{"compound": "FeAsO4", "space_group": "Pnma", "method": "r2SCAN+U+rVV10", "density [g/cm³]": 4.43, "energy above competing phases [meV/atom]": 45, "experimental value": "FeAsO4 (monoclinic, P21/c): density = 4.32 g/cm³ (single crystal, specific gravity)"}
{"compound": "Bi2 Hg1 O4", "space_group": "P2_1/c, No. 14", "method": "r2SCAN+rVV10", "density [g/cm³]": 9.20, "cohesive energy [eV/atom]": 3.50}